{"formula": "m-HfO2", "case": "Ti_Hf–S_O center, charge +1, spin 1/2, on the O site with 3 Hf at a mean 2.08 Å, about C1 symmetry, nucleus: S with 1 O at 2.27 Å, 1 Ti at 2.32 Å and 3 Hf at 2.49 to 2.87 Å, part of the defect and with the most spin", "xc": "DD-PBE0 on HSE06 geometries", "remark": "this charge is never the stable one", "quadrupole coupling eQVzz/h of ³³S [MHz]": -31.6, "net spin on the atom (in its Voronoi cell) [electrons]": 0.504}